Q: What does PET-OMat-S (machine-learned potential) give for ZrCrN2 (P-6m2) (remark: not the ground state)?
A: The shear modulus (Hill average) is 57.38 GPa, the Young's modulus (Hill average) is 151.7 GPa, the elastic constant C11 is 184.8 GPa, the elastic constant C12 is 146.8 GPa, the elastic constant C13 is 56.74 GPa and the elastic constant C33 is 408.0 GPa.